First-principles data

Compound & Symmetry & Functional & Elastic shear modulus [GPa] & Modulus of elasticity in tension [GPa] & experiment \\
\hline
Ca4Sc7ZrO16 & Pmc21 & r2SCAN meta-GGA & 90 & 226 & - \\
ZnMoN$_{2}$ & P6$_{3}$/mmc & r2SCAN meta-GGA & 121 & 317 & - \\
Ba3IrO6 & P21/c & r2SCAN+rVV10 & 23 & 64 & - \\
LiNiSb & F$\bar{4}$3m & r2SCAN+rVV10 & 35 & 91 & - \\
ScHfVMo$_{3}$C$_{6}$ & P$\bar{6}$c2 & r2SCAN meta-GGA & 198 & 484 & - \\
Ti3CuAu2 & Pmma & r2SCAN meta-GGA & 45 & 123 & - \\
RhIn$_{2}$ & Fddd & r2SCAN meta-GGA & 33 & 90 & - \\
Hf7Nb42Ge23 & Pm & r2SCAN meta-GGA & 65 & 172 & - \\
ZnAlBO$_{4}$ & Pnma & r2SCAN meta-GGA & 94 & 243 & - \\
Ti$_{2}$Co$_{3}$Si & R$\bar{3}$m & r2SCAN meta-GGA & 125 & 317 & - \\
Y$_{2}$BiO$_{2}$ & P$\bar{3}$m1 & r2SCAN meta-GGA & 27 & 73 & - \\
Cs$_{2}$Pt$_{4}$Ge$_{3}$Si & Amm2 & r2SCAN meta-GGA & 18 & 48 & - \\
TlPbSbO$_{6}$ & P312 & r2SCAN meta-GGA & 48 & 128 & - \\
Ti8W17Al7 & Fm-3m & r2SCAN meta-GGA & 77 & 207 & - \\
Ir & P-3m1 & r2SCAN meta-GGA & 221 & 555 & Ir (Fm-3m): shear modulus = 214 GPa; Ir (fcc, Fm-3m): Young's modulus = 515 GPa \\
RaBON & R$\bar{3}$c & r2SCAN+D4 & 21 & 58 & - \\
CaCo$_{7}$Si$_{3}$ & P4/nmm & r2SCAN meta-GGA & 68 & 163 & - \\
Hg2SiO4 & Fddd & r2SCAN meta-GGA & 23 & 63 & - \\
Ba3HfTi2N6 & P4/nmm & r2SCAN meta-GGA & 47 & 122 & - \\
RuPt$_{2}$ & P$\bar{3}$m1 & r2SCAN meta-GGA & 111 & 295 & - \\
L21 ScAu$_{2}$Al & - & r2SCAN meta-GGA & 23 & 66 & - \\
Zr$_{11}$Ge$_{5}$O$_{32}$ & P$\bar{4}$ & DFT (PBEsol) & 69 & 187 & - \\
TmCu4Cd & F-43m & r2SCAN meta-GGA & 57 & 147 & - \\
Hf$_{4}$Ta$_{4}$GeSi$_{8}$As$_{3}$SeS$_{3}$ & Cm & r2SCAN meta-GGA & 95 & 232 & - \\
SrNd$_{2}$Ga$_{2}$O$_{7}$ & P4$_{2}$/mnm & r2SCAN meta-GGA & 75 & 194 & - \\
Dy3GaO6 & Cmc21 & r2SCAN meta-GGA & 70 & 183 & - \\
diindium trisulfide (In$_{2}$S$_{3}$) & Pbcn & DFT (PBEsol) & 26 & 72 & - \\
Zr$_{6}$Ni$_{7}$Sn$_{6}$ & C222 & r2SCAN meta-GGA & 73 & 186 & - \\
copper(II) tantalate (CuTa$_{2}$O$_{6}$) & Immm & r2SCAN+U & 115 & 290 & - \\
Nb$_{3}$Al$_{2}$C$_{2}$ & P$\bar{6}$m2 & r2SCAN meta-GGA & 79 & 204 & - \\
GdBi$_{16}$ScAs$_{6}$Te$_{18}$ & P1 & r2SCAN+rVV10 & 19 & 48 & - \\
dimanganese boride (Mn$_{2}$B) & P$\bar{1}$ & r2SCAN meta-GGA & 109 & 250 & - \\